Calculated properties

DD-r2SCANH run on LaCuSTe (space group P21/c) finished: calculated energy band gap = 1.15 eV